Calculated properties

Crystal  Case  Method  Remark  ¹⁷O quadrupolar coupling constant C_Q [MHz]
amorphous InGaZnO4 of low density (5.24 g/cm³)  O atom (bonded to 3 In and 1 Zn; to 2 In and 2 Zn without the defect; 2.54 Å from the defect) at an O vacancy holding one H (charge -1; as H on metal; the missing O was bonded to 2 In and 1 Zn; nearest metals In at 1.6 Å, In at 1.8 Å, Zn at 2.2 Å, Zn at 2.6 Å and In at 3.4 Å)  HSE06 on r2SCAN geometries  such values missed their lab check; a learned potential made the glass; metals trap two of the electrons, and in HSE06 such forms are almost never as stable as charge +1  1.91